Calculated properties

reaction Ir(CH2CHCHCH2)(Cp)* + O* → Ir(CH2CHCCH2)(Cp)* + OH* on Ir(111) precovered with 7.4 O per nm², simulation cell of 1.61 nm² in the surface plane
functional: harmonic transition-state theory on RPBE//rev-vdW-DF2
remark: the barrier may be too high, as the path starts above the reactants' lowest state; a lower path, on which other bonds change too, may exist; may be too fast, as any rise to the separated fragments isn't counted
common logarithm of the rate constant of the forward reaction in s⁻¹ per site, at 200 °C and unit coverages: -3.4
common logarithm of the rate constant of the forward reaction in s⁻¹ per site, at 300 °C and unit coverages: -0.3
common logarithm of the rate constant of the forward reaction in s⁻¹ per site, at 400 °C and unit coverages: 1.8

substitutional Ti impurity at a lattice site 2.5 Å beneath the (111) surface of Mo
functional: rev-vdW-DF2
signed vertical distance of Ti above the clean slab's top atoms: -2.47 Å
Ti displacement from the ideal lattice site: 0.02 Å
shortest Ti–Mo distance: 2.49 Å
Bader charge on Ti: 1.04 e
Δr_max (host atoms): 0.01 Å

ordered Ga0.25Al0.75P in P-43m, No. 215, Ag_Al center, ordered alloy
functional: r²SCAN
net atomic charge of Ag from Bader analysis, defect charge state +1: 0.21 e
net atomic charge of Ag from Bader analysis, defect charge state -2: 0.11 e

amorphous In-Zn oxide (In:Zn = 1:3), Zn atom (bonded to 4 O; 3.89 Å from the defect) at an O vacancy holding one H (charge +1; as H on metal; the missing O was bonded to 1 In and 3 Zn; nearest metals Zn at 1.8 Å, In at 2.1 Å, Zn at 2.5 Å, Zn at 2.6 Å and Zn at 2.9 Å)
functional: HSE06 on r2SCAN geometries
remark: such values missed their lab check; a learned potential made the glass
⁶⁷Zn quadrupole coupling C_Q (eQV_zz/h): 15.1 MHz

near-interface V_As plus Cl for Al2O3 on As-terminated In0.5Ga0.5As(001), d = 1.1 Å into In0.5Ga0.5As, interface 1: upper As-term. In0.5Ga0.5As(001)/Al2O3
functional: HISS
remark: one site in one model; not checked against measurements
ΔE(passivation) with Cl2 molecules as the source or sink of atoms, for εF at midgap in In0.5Ga0.5As (negative values exothermic): -2.83 eV
defect passivation reaction energy from HCl evolving 1/2 H2, exothermic negative, EF at midgap of In0.5Ga0.5As: -1.81 eV

TiN(111), with a full layer of O in the places of the next N, and H on one O in three, band of the rock of CH3 bonded to Si (the 3rd highest in wavenumber of 3 such; one mode per cell) at the reacting site after the step O-H* + SiMe3(NMe2) → O-SiMe3* + HNMe2, 0.9 nm² cell
functional: r2SCAN+rVV10
remark: such values missed their lab check in r2SCAN+rVV10; an idealized termination; the product may have lower forms
harmonic wavenumber: 683 cm-1
harmonic frequency with H replaced by D: 512 cm-1

unfunctionalized (10-10) face of ZnO in the wurtzite structure, Mo atom (bonded to 2 O and 2 Cl, and to O of the surface) of intact adsorbed MoO2Cl2, coverage = 0.75/nm2
functional: r2SCAN ΔSCF on r2SCAN+rVV10 geometries
remark: its lab check passed, but had no case like this; partly dissociated, with a bond stretched by over 18%; its calibration, in a metal, may not carry over; at best metastable, as a reacted form is lower; less sure, as electrons probably drifted into a level that the hole pulls down; functionals disagree widely; less sure for a transition metal in a compound
Mo 3d5/2 core ionization energy (relative to the vacuum level of the surface with no adsorbate, calibrated using one experimental peak): 237.59 eV

amorphous In-Ga-Zn oxide (In:Ga:Zn = 2:3:1), In atom (bonded to 6 O; 3.09 Å from the defect) at interstitial H (charge -1; as H on metal; nearest metals In at 1.9 Å, In at 2.0 Å, Ga at 2.7 Å, In at 3.1 Å and Zn at 3.2 Å)
functional: r²SCAN
remark: such values missed their lab check, which had only other elements; a learned potential made the glass; usually not the lowest form at this charge; includes a lasting rearrangement of the glass
¹¹⁵In NMR quadrupolar coupling parameter C_Q: -93 MHz
quadrupole asymmetry parameter η: 0.84

bare tetragonal SrTiO3(001), TiO2-ended, ordered monolayer of the alcohol C18H38O (R-OH → RO* + H*, R = octadecyl, H* on a surface anion)
functional: BEEF-vdW on rev-vdW-DF2 geometries
remark: this kind of calculation missed its lab check; at one density or more, protons moved, so the layer isn't quite the equation's product
molecular surface concentration (3.3 or 4.95, whichever has the lower energy per molecule): 3.30 molecules/nm²

rhombohedral LiNbO3 in R3c, No. 161, Au_Nb center
functional: HSE06
remark: this charge state isn't settled
shortest Au–O bond length, q = +4: 1.92 Å
distance of the Au atom from the lattice site, charge +4: 0.56 Å
shortest Au–O bond length, q = +3: 1.95 Å
distance of the Au atom from the lattice site, charge +3: 0.29 Å
shortest Au–O bond length, q = +2: 1.94 Å
distance of the Au atom from the lattice site, charge +2: 0.25 Å

GaF3(OH)(H2O)⁻ (aq), trigonal-bipyramidal geometry, singlet state
functional: ωB97M-V/SMD//B3LYP-D4 with no outer waters
ε_HOMO: -10.891 eV
LUMO energy (may be a diffuse state): 0.582 eV
implicit solvation energy: -302.1 kJ mol⁻¹
dipole moment relative to the centre of mass: 9.22 D

reaction in which H2O2 oxidises the Ge–Ge bond of the germanium model fragment Ge(OH)F2-GeH3 in an aqueous medium, stepwise oxidation mechanism, 3 additional explicit waters, etchant concentration 1 mol/L
functional: ωB97M-V/SMD//B3LYP-D4
remark: this method missed its lab check; the change with temperature is unreliable; B3LYP-D4 and ωB97M-V disagree, so the saddle may be misplaced; a lower path may exist; ωB97M-V's barriers for Ge and SiGe are far above those from measured etch rates
Gibbs energy of activation at 80 °C taken as the largest increase from the reactants or any preceding minimum: 121.0 kJ mol⁻¹
base-10 logarithm of the per-bond Eyring rate in s⁻¹ at 80 °C and an etchant concentration of 1 mol L⁻¹: -5.0

fourth transition state in the aqueous cleavage of the Si-O bond of SiF3-OZr(OH)3 (a cluster model of a silicate of Zr) by HF with H3O⁺, 3 further explicit waters, etchant at 1 mol/L, its parts already together, associative path; at this point: Si-O breaks and H transfer
functional: ωB97M-V/SMD//B3LYP-D4
Si-O Wiberg bond order (bond to the leaving group): 0.10
net atomic charge of the silicon centre from intrinsic atomic orbitals: 2.03 e
partial charge on the leaving oxygen from intrinsic atomic orbital analysis: -0.78 e

4H-SiC in P63mc, Be on Si's site next to S on C's site, 4H polytype, charge +1, spin 1/2, on the hexagonal site of Si and the quasi-cubic site of C, about C1 symmetry, nucleus: Si with 4 C at 1.87 to 1.89 Å, 1.87 Å from the atom with the most spin, the lower in isotropic coupling's size of 2 such
functional: HSE06
remark: the isotropic part lacks core polarization
²⁹Si a_iso: 24.2 MHz
silicon-29 dipolar hyperfine coupling constant (A∥ − A_iso)/2: 0.57 MHz

a-InGaZnO4 surface at a coverage of 6.9 OH/nm², band of the O-H stretch of OH bonded to Ga (one mode per cell) at the reacting site after the step O-HfCl3* + H2O → O-HfCl2(OH)* + HCl (earlier: HfCl4 binds at O-H and loses Cl as HCl), lateral cell size 1.2 nm²
functional: rev-vdW-DF2
remark: not checked against measurements; one small patch, and a learned potential made the glass; other bonds also changed, which the equation doesn't show; the product may have lower forms
IIR per cell (E ⊥ surface): 6.3 km/mol

amorphous indium gallium oxide with an atomic In:Ga ratio of 1:5, In atom (bonded to 6 O at 2.07 to 2.36 Å), melt-quench model no. 3, without defects
functional: r2SCAN with semicore states
remark: such values missed their lab check, which had only other elements; a learned potential made the glass; the sign means little, as η is near 1
¹¹⁵In NMR quadrupolar coupling parameter C_Q: -198 MHz

Al2O3(0001) (α phase, clean surface), Cl atom (bonded to W; Cl-W 2.29 Å) of intact adsorbed WOCl4, coverage = 0.73/nm2
functional: HSE06 ΔSCF on r2SCAN+rVV10 geometries
remark: its lab check passed, but had no case like this; partly dissociated, with a bond stretched by over 18%; at best metastable, as a reacted form is lower; a bond of the surface opens; less sure, as electrons probably drifted into a level that the hole pulls down
Cl 2p3/2 core ionization energy (relative to the vacuum level of the surface with no adsorbate, calibrated using one experimental peak): 204.58 eV

h-BN in P63/mmc, No. 194, C_B–V_B pair, at the measured lattice, charge 0, spin 1, about Cs symmetry, nucleus: N with 2 B at 1.40 Å, with the most spin
functional: HSE06
remark: not fully relaxed
spin-up minus spin-down p occupation in the atom's PAW sphere: 0.548 electrons

formation of CH3Si(CH3)2SiHF2 from SiH(CH3)3 and SiF2 via gas-phase insertion
functional: transition-state theory with Eckart tunneling on ωB97M-V//ωB97X-D3(BJ)
remark: this method missed its lab check on rates; may be far slower at low pressure
log10 k_HPL at 100 °C (k in cm³/molecule/s): -28.7
log10 k_HPL at 200 °C (k in cm³/molecule/s): -25.6
log10 k_HPL at 300 °C (k in cm³/molecule/s): -23.6
log10 k_HPL at 400 °C (k in cm³/molecule/s): -22.1

ordered In0.75Al0.25As in P-43m, No. 215, Au_In center, ordered alloy
functional: r2SCAN+rVV10 with HSE06 band edges
remark: spin-orbit coupling matters here, and is left out; less sure for a partly filled d or f shell
E(0/1-) - E_VBM: 0.61 eV
E_CBM - E(0/1-): 0.43 eV

amorphous Al2O3 MIM capacitor with Ru(0001) electrodes, Ru atom (bonded to 9 Ru at 2.55 to 2.76 Å; in the electrode's outer plane) in a stack
functional: PBEsol ΔSCF on r2SCAN geometries
remark: atoms' shifts narrowly missed their lab check; one small model of the interface; the stack has a lower, rebuilt form
Ru 3d binding energy relative to gas-phase RuO4 (solid referenced to the Fermi level, gas to the vacuum level): -14.98 eV
Ru 3d core-level shift relative to the mean binding energy inside the electrode: -0.40 eV
initial-state ΔBE(Ru 3d) vs. mean line in the electrode interior: -0.29 eV
final-state contribution to the Ru 3d core-level shift relative to the mean line inside the electrode: -0.11 eV

reaction in which H2O2 oxidises the Ge–Ge bond of the germanium model fragment Ge(GeH3)2(OH)-GeH3 in an aqueous medium, 3 extra explicit waters, c(etchant) = 1 mol/L, oxidation in one step
functional: ωB97M-V/SMD//B3LYP-D4
remark: this method missed its lab check; ωB97M-V's barriers for Ge and SiGe are far above those from measured etch rates
base-10 logarithm of the per-bond Eyring rate in s⁻¹ at 25 °C and an etchant concentration of 1 mol L⁻¹: -13.7
log10 of the dilute-limit bimolecular TST rate constant per bond in M⁻¹ s⁻¹ at 25 °C: -13.7

held-flat layered hexagonal AlN with 6.25% O substituting on the anion sublattice and 2.08% charge-compensating vacancies on the cation sublattice, clamped to the wurtzite phase's (0001) plane at +2% biaxial strain, Al47N45O3 cell
functional: GGA-PBEsol
remark: not checked against measurements
lattice constant a: 3.176 Å
c-axis lattice parameter: 4.288 Å

H3PO4 + Ge(OH)(GeH3)2(OGeH3) → P(O)(OH)2(OGe(OH)(GeH3)2) + GeH3(OH) in water, solutes in molecular (undissociated) form, 1 M in pure water, implicit solvation only
functional: r2SCAN-D4/SMD//B3LYP-D4
remark: checked against only a few measurements
ΔrG(25 °C): -16.5 kJ mol⁻¹